First-principles data

Within MACE-MPA-0 (machine-learned potential), Ag2Ga2TeSe3 (C2) is found to have a maximum phonon frequency at Γ (simulation cell) of 209.8 1/cm.

MgS2 (R-3m) was studied in r²SCAN, where its maximum phonon frequency at Γ (simulation cell) equals 522.4 1/cm.

Within r²SCAN, CsRbNa2Cd2O4 (Cm) is found to have a maximum phonon frequency at Γ (simulation cell) of 483.2 1/cm and a formation energy referenced to the C2/m phases of CsNaCdO2 and RbNaCdO2 of 2.419 meV per atom.

W3Si5Ge (C2) was studied in r²SCAN, where its maximum phonon frequency at Γ (simulation cell) equals 416.2 1/cm and its formation energy referenced to the P6222 phases of WSi2 and WGe2 equals 17.41 meV per atom.

MgHgSeTe (Cm) (on the lattice of MnHgSeTe) was studied in GGA-PBEsol, where its maximum phonon frequency at Γ (simulation cell) equals 301.2 1/cm.

Within r²SCAN+D3(BJ)-ATM, InVO4 (I4_1/amd) is found to have a maximum phonon frequency at Γ (simulation cell) of 932.8 1/cm.

ordered In0.5Ga1.5O3 (Cm) was studied in GGA-PBEsol, where its maximum phonon frequency at Γ (simulation cell) equals 714.6 1/cm.

Sr2TiSnO6 (I4/m) was studied in GGA-PBEsol, where its maximum phonon frequency at Γ (simulation cell) equals 783.7 1/cm.